Computed values

crystal, symmetry, case, method, remark, result, expt.
PdNi2B, Cmcm, +0.5% isotropic strain within the (001) plane, DFT (PBEsol), -, reflectance (589 nm) 63.94 %; real refractive index (589 nm) 2.158; k at 589 nm 3.736; real refractive index (193 nm) 1.530; k at 193 nm 1.780, -
GaCl3, P-1, -, DSH, -, calculated minimum vertical band gap 7.705 eV; median energy of optical excitations 13.23 eV, -
LaLu2NbO7, Cmcm, -, r2SCAN meta-GGA, doubtful, CBM effective mass 1.98 m_0, -
Na2NbVS4, P-6m2, -, r2SCAN meta-GGA, -, compression modulus 82 GPa, -
L10 NiMn, -, same cell size and shape as RuMn, PBEsol+SOC, -, magnetization M 0.0 μ_B/atom, -
NbW6Al, R-3m, -, PET-OMat-S (machine-learned potential), -, compression modulus 252 GPa, -
C9H7P3, P-1, -, rVV10, -, cell volume per atom 13 A^3/atom, -
Ag2Co2TeO6, C2/m, -, OFR2, -, magnetization M 0.5 μ_B/atom, -
C46H54Si2, P-1, at p = 2 GPa, rVV10, -, maximum first-shell Si–neighbour separation r_max 1.902 Å; relative volume change -10.40 %, -
ZrAg5, P4/mmm, -, DFT-LDA, -, reflectance (589 nm) 73.66 %; real refractive index (589 nm) 1.482; k at 589 nm 4.043; real refractive index (193 nm) 1.029; k at 193 nm 1.546, -
MgCdSi2As4, I-4, -, HSE06 hybrid DFT, without LO-TO splitting, highest phonon wavenumber at q = 0 (without LO–TO splitting) 401 1/cm, -
Nb3CuFe2, P4/mmm, -, SevenNet-l3i5 (machine-learned potential), doubtful: it relaxed to a cell whose proportions differ from the given one's by over 8%, cell volume per atom 15 A^3/atom, -
C18Br6, Fdd2, at p = 3 GPa, HSE06+D3(BJ), -, calculated minimum vertical band gap 1.985 eV, -
Lu2ScInN, P4/mmm, -, r2SCAN meta-GGA, -, ΔE_f -1.2 eV/atom, -
ordered Mg0.5Zn0.5Pt3, Fm-3m, -2.4% isotropic strain within the (111) plane, r2SCAN+SOC, -, calculated bandgap 0.0 eV, -
C5FeO5, C2/c, -, r2SCAN+rVV10, doubtful, hole effective mass (harmonic mean over directions) 5.989 m_0, -
Sn5Ge3O8, I4mm, -, HSE06 hybrid DFT, -, calculated minimum vertical band gap 1.121 eV; median energy of optical excitations 5.235 eV, -
RbVOCl4, C2, -, HSE06+D3(BJ), -, calculated bandgap 2.6 eV, -
AuCuCoSn, Ama2, -, PET-OMat-S (machine-learned potential), -, ΔE_f 0.1 eV/atom, -
Mg3CdHf4Co6, Pm, -, r2SCAN meta-GGA, -, cell volume per atom 16 A^3/atom, -
ScIn3AlN5, Imm2, "+3% biaxial strain in the (001) plane, other dimensions held", HSE06 hybrid DFT, -, mean nearest-neighbour distance 2.117 Å; minimum distance from N to its nearest neighbors 1.993 Å; maximum first-shell N–neighbour separation r_max 2.199 Å, -
CrRh2Se4, C2/m, spins parallel, DFT (PBEsol), -, lattice constant a 12.22 Å; length of lattice vector b 3.671 Å; c lattice constant 6.483 Å; density 7.617 g/cm³; mean nearest-neighbour distance 2.469 Å, -
CClF3, Cmc21, at 4 GPa, rVV10, -, cell volume per atom 13 A^3/atom, -
IrAsTe, Pca2_1, -, DFT (PBEsol), -, ΔE_f -0.5 eV/atom, -
C16H10HgN4O2, P-1, at p = 4 GPa, rVV10, -, calculated bandgap 1.4 eV, -
C5H3I2N, Fmm2, "+1.5% uniaxial strain along [100], other dimensions held", HSE06+D3, -, calculated bandgap 4.2 eV, -
BaPtO3, P6_3/mmc, -, HSE06 hybrid DFT, -, ΔE_f -1.5 eV/atom, -
Rb2MgH4, I4/mmm, -, SevenNet-0 (machine-learned potential), -, cell volume per atom 18 A^3/atom, -
GaN, R3m, same cell size and shape as AlN, DFT (PBEsol), -, hole effective mass (harmonic mean over directions) 0.455 m_0, unstrained GaN (P63mc): hole mass 0.6 m_e (density-of-states)
ZnInGaSnN4, Aem2, "Cm ordered phase, 100% dissimilar pairs", HSE06 hybrid DFT, -, calculated bandgap 1.3 eV, -
C24H18NPS, P-1, at 1 GPa, DFT-LDA, -, calculated minimum vertical band gap 2.642 eV, -
Ge6Se5Te, C2/m, at p = 2 GPa, BEEF-vdW, -, cell volume per atom 24 A^3/atom, -